Simulation summary

Q: What does MVS give for magnesium selenide (space group R-3m, rhombohedral)?
A: The hole conductivity effective mass (directional harmonic mean) is 0.998 m_0.

Task: estimate the PBEsol result for silver dithionate (space group P21/m, monoclinic) (remark: doubtful).
Answer: hole conductivity effective mass (directional harmonic mean) 1.355 m_0

Task: estimate the r2SCAN result for Pb4TaNbO9 (space group P3c1, trigonal).
Answer: hole conductivity effective mass (directional harmonic mean) 0.893 m_0

Q: What does PBEsol give for high-temperature hexagonal barium aluminate (remark: doubtful)?
A: The hole conductivity effective mass (directional harmonic mean) is 3.310 m_0.

Q: What does TASK give for AgAl2S3I (space group Cm, monoclinic) (remark: doubtful)?
A: The hole conductivity effective mass (directional harmonic mean) is 1.111 m_0.

Task: estimate the rev-vdW-DF2 result for As2S2Se (space group R3m, rhombohedral) (biaxially strained by +1% in the (0001) plane, cell otherwise fixed) (remark: doubtful).
Answer: hole conductivity effective mass (directional harmonic mean) 0.369 m_0

Q: What does PBEsol give for BaAs2O6 (space group C2/c) (+0.75% uniaxial strain along [001]) (remark: doubtful)?
A: The hole conductivity effective mass (directional harmonic mean) is 1.753 m_0.

Task: estimate the LAK result for TiSnSe4O12 (space group P-1, triclinic) (remark: doubtful).
Answer: hole conductivity effective mass (directional harmonic mean) 2.440 m_0

Task: estimate the r2SCAN result for Y2Zr2Se7 (space group C2/m).
Answer: hole conductivity effective mass (directional harmonic mean) 0.569 m_0

Task: estimate the rev-vdW-DF2 result for ruthenium tetroxide (space group C2/c, monoclinic) (remark: doubtful).
Answer: hole conductivity effective mass (directional harmonic mean) 4.448 m_0

Q: What does r²SCAN+D3(BJ) give for C2I4 (space group P21/c, monoclinic) (external pressure of 2 GPa)?
A: The hole conductivity effective mass (directional harmonic mean) is 1.645 m_0.

Q: What does r2SCAN give for Mg2PbCl6 (space group P-31m) (-1.5% biaxial strain in the (0001) plane) (remark: doubtful)?
A: The hole conductivity effective mass (directional harmonic mean) is 1.253 m_0.